Computed values

Compound	Theory	Remark	Enthalpy of formation [eV per atom]	experiment
1T-CoTe2	DFT-LDA	doubtful: it includes the strain energy of another functional's geometry	-0.27	CoTe2 (Pnnm): formation enthalpy = -19.5 kcal/mol, or -0.282 eV/atom (measured at 603-723 K, corrected to 298 K with estimated heat capacity change, emf cell)